Task: estimate the DFT-PBEsol result for cuprite-type argentous oxide (biaxially strained by +0.8% in the (110) plane).
Answer: energy relative to the unstrained cell -0.062 meV/atom and mean in-plane stress, positive in tension -0.068 GPa

Q: What does DFT-PBEsol give for Mo7CrN8 (P3m1) (biaxially strained by +2.4% in the (0001) plane)?
A: The energy relative to the unstrained cell is 19.40 meV/atom and the mean in-plane stress, positive in tension is 12.74 GPa.

Task: estimate the PET-MAD-S 1.6 (machine-learned potential) result for HfO2 (P3121) (+4.5% shear strain between [11-20] and [1-100]).
Answer: energy relative to the unstrained cell 9.793 meV/atom and shear stress 0.527 GPa

Task: estimate the rigid-ion Morse (force field) result for scandium(III) oxide (Sc2O3) (R-3c) (+2% strain along [0001], no Poisson relaxation).
Answer: energy relative to the unstrained cell 4.407 meV/atom and uniaxial stress, positive in tension 5.944 GPa

Q: What does DFT-PBE give for ordered Sc0.6Al0.2Ga0.2N (Imm2) (biaxially strained by +0.75% in the (010) plane)?
A: The energy relative to the unstrained cell is 1.493 meV/atom and the mean in-plane stress, positive in tension is 2.953 GPa.

Q: What does EAM (force field) give for B2 MgAu (Pm-3m) (-3% biaxial strain in the (111) plane)?
A: The energy relative to the unstrained cell is 23.77 meV/atom and the mean in-plane stress, positive in tension is -6.903 GPa.

Task: estimate the DFT-PBE result for ordered Mg0.25Hg0.75S0.75Se0.25 (Pm) (biaxially strained by +1% in the (001) plane).
Answer: energy relative to the unstrained cell 1.119 meV/atom and mean in-plane stress, positive in tension 0.688 GPa

Task: estimate the MACE-MPA-0 (machine-learned potential) result for ordered In0.5Ga0.25Al0.25N (P3m1) (+1.6% biaxial (0001) strain at constant perpendicular cell length).
Answer: energy relative to the unstrained cell 5.933 meV/atom and mean in-plane stress, positive in tension 4.276 GPa

Q: What does PET-MAD-S 1.6 (machine-learned potential) give for TiAlAs (Fdd2) (+3.6% biaxial (001) strain at constant perpendicular cell length)?
A: The energy relative to the unstrained cell is 35.96 meV/atom and the mean in-plane stress, positive in tension is 9.348 GPa.

Task: estimate the PET-OMat-S (machine-learned potential) result for InGaO3 (R32) (+1% biaxial strain in the (0001) plane, other dimensions held).
Answer: energy relative to the unstrained cell 3.098 meV/atom and mean in-plane stress, positive in tension 4.120 GPa

Q: What does Tersoff (force field) give for ordered Ge0.75Si0.25 (C2/m) (+3% strain along [001], no Poisson relaxation)?
A: The energy relative to the unstrained cell is 9.599 meV/atom and the uniaxial stress, positive in tension is 4.580 GPa.

Task: estimate the DFT-PBE result for ordered CdSe0.375Te0.625 (Pm) (-2.4% uniaxial deformation along [010]).
Answer: energy relative to the unstrained cell 2.404 meV/atom and uniaxial stress, positive in tension -0.969 GPa

Q: What does DFT-r2SCAN give for TiMo7 (C2/m) (-3% uniaxial deformation along [001]) (remark: doubtful)?
A: The energy relative to the unstrained cell is 11.64 meV/atom.

Q: What does PET-MAD-S 1.6 (machine-learned potential) give for WMo3N4 (P-3m1) (+2% uniaxial strain along [1-100])?
A: The energy relative to the unstrained cell is 3.867 meV/atom and the uniaxial stress, positive in tension is 6.229 GPa.

Q: What does SevenNet-l3i5 (machine-learned potential) give for rhombohedral Sb (R-3m) (-0.75% uniaxial strain along [1-100])?
A: The energy relative to the unstrained cell is 0.218 meV/atom and the uniaxial stress, positive in tension is -0.287 GPa.

Task: estimate the MACE-MPA-0 (machine-learned potential) result for PtPdNi2Si4 (Pm) (biaxially strained by +0.8% in the (010) plane).
Answer: energy relative to the unstrained cell 0.876 meV/atom and mean in-plane stress, positive in tension 1.305 GPa

Q: What does DFT-r2SCAN give for ordered CdGe0.5Si0.5O3 (R3) (+2.4% strain along [0001], no Poisson relaxation)?
A: The energy relative to the unstrained cell is 4.919 meV/atom and the uniaxial stress, positive in tension is 5.924 GPa.

Task: estimate the optB88-vdW result for ordered K2LiAs0.5P0.5 (Amm2) (biaxially strained by +1.5% in the (001) plane).
Answer: energy relative to the unstrained cell 1.568 meV/atom and mean in-plane stress, positive in tension 0.547 GPa

Q: What does SevenNet-l3i5+D3(BJ) (machine-learned potential) give for ordered Hf1.5Ti1.5N2O3 (Cm) (biaxially strained by +2.4% in the (001) plane)?
A: The energy relative to the unstrained cell is 16.00 meV/atom and the mean in-plane stress, positive in tension is 8.159 GPa.

Task: estimate the DFT-PBE result for ordered Cs3Cd0.5Zn0.5Br5 (I-42m) (biaxially strained by +2% in the (001) plane).
Answer: energy relative to the unstrained cell 0.884 meV/atom and mean in-plane stress, positive in tension 0.194 GPa

Task: estimate the PET-OMat-S (machine-learned potential) result for rock-salt NbC (Fm-3m) (+2.25% biaxial strain in the (001) plane).
Answer: energy relative to the unstrained cell 21.46 meV/atom and mean in-plane stress, positive in tension 12.75 GPa

Task: estimate the CHGNet 0.3.0 (machine-learned potential) result for FeCoPdNi (Pmmm) (biaxially strained by +1.5% in the (100) plane).
Answer: energy relative to the unstrained cell 1.062 meV/atom and mean in-plane stress, positive in tension 0.836 GPa

Q: What does DFT-r2SCAN give for ordered Hg0.5Zn0.5S0.625Se0.375 (Cm) (+3% uniaxial deformation along [100])?
A: The energy relative to the unstrained cell is 4.182 meV/atom and the uniaxial stress, positive in tension is 1.996 GPa.

Q: What does SevenNet-0 (machine-learned potential) give for orthorhombic dicobalt phosphide (-1.5% uniaxial deformation along [001])?
A: The energy relative to the unstrained cell is 1.343 meV/atom and the uniaxial stress, positive in tension is -2.673 GPa.

Q: What does DFT-PBE give for ordered Mg0.5Zn0.5O (P3m1) (biaxially strained by -1% in the (0001) plane)?
A: The energy relative to the unstrained cell is 1.685 meV/atom and the mean in-plane stress, positive in tension is -2.077 GPa.

Task: estimate the GFN1-xTB (tight binding) result for Ga3NO3 (P63/m) (biaxially strained by +1.2% in the (10-10) plane).
Answer: energy relative to the unstrained cell 1.852 meV/atom and mean in-plane stress, positive in tension 1.746 GPa

Task: estimate the PET-MAD-S 1.6 (machine-learned potential) result for Sc2In3AlN6 (Amm2) (+3% uniaxial deformation along [010]).
Answer: energy relative to the unstrained cell 7.118 meV/atom and uniaxial stress, positive in tension 6.229 GPa

Q: What does DFT-PBEsol give for In3PAs2 (Pmm2) (biaxially strained by -2% in the (001) plane)?
A: The energy relative to the unstrained cell is 5.557 meV/atom and the mean in-plane stress, positive in tension is -1.669 GPa.

Q: What does EAM (force field) give for AlAg (C2/m) (biaxially strained by +0.5% in the (100) plane)?
A: The energy relative to the unstrained cell is 0.416 meV/atom and the mean in-plane stress, positive in tension is 0.774 GPa.

Q: What does DFT-PBE give for Hf2RuNi (P4/mmm) (biaxially strained by +1% in the (001) plane) (remark: doubtful)?
A: The energy relative to the unstrained cell is 3.287 meV/atom.

Q: What does revPBE+D3(BJ) give for hexagonal lanthanum(III) chloride (biaxially strained by +3.6% in the (0001) plane)?
A: The energy relative to the unstrained cell is 8.180 meV/atom and the mean in-plane stress, positive in tension is 1.326 GPa.

Task: estimate the DFT-PBE result for WMo2Si6 (C222) (-2.4% uniaxial deformation along [001]).
Answer: energy relative to the unstrained cell 9.254 meV/atom and uniaxial stress, positive in tension -9.266 GPa